Computed values

compound  space group  system  theory  result
SbAlO₃  P4mm  -  rev-vdW-DF2  E_f -2.27 eV/atom
LaNiZnSi  Cmmm  -  GGA-PBE  E_f -0.58 eV/atom
MnNi  Amm2  at 10 GPa  GGA-PBEsol  lattice parameter along the a axis 3.956 angstrom; b-axis length 2.457 angstrom; lattice constant c 4.205 angstrom; theoretical density 9.232 g/cm3; mean nearest-neighbour distance 2.429 angstrom; shortest Mn–X distance (X in the first shell) 2.429 angstrom
Rb5Ni2FeO6  I-42d  -  PBE+U  largest on-site spin moment 4.110 Bohr magnetons